C₃₂H₂₈MnO₁₀ (P1̄) by r2SCAN+rVV10 -> mean electron mass 14.00 m_e
SrYAlS4 (P21/m) by r2SCAN -> mean electron mass 0.58 m_e
Bi1 Sb7 Te12 (C2/m) by r2SCAN+rVV10 -> mean electron mass 0.17 m_e
Br3 In1 Tl2 (R3̄c) by r2SCAN+rVV10 -> mean electron mass 0.35 m_e
Cu1 Dy3 S7 Si1 (P6₃) by r2SCAN -> mean electron mass 0.81 m_e
Cl17 P1 W6 (C2) by r2SCAN+U+rVV10 -> mean electron mass 42.00 m_e
Ca1 O6 Ra2 W1 (Fm3̄m) by r2SCAN -> mean electron mass 0.84 m_e
Br2 Ca2 Hg1 O2 (C2/m) by r2SCAN -> mean electron mass 0.56 m_e
C11H18CdO10 (P-1) by r2SCAN+rVV10 -> mean electron mass 3.80 m_e
Ca1 Cu1 F5 (C2/c) by r2SCAN -> mean electron mass 4.80 m_e
Cl7 Cs3 Mg2 (I4/mmm) by r2SCAN+rVV10 -> mean electron mass 0.46 m_e
Al4 O9 Sr3 (P1̄) by r2SCAN -> mean electron mass 0.45 m_e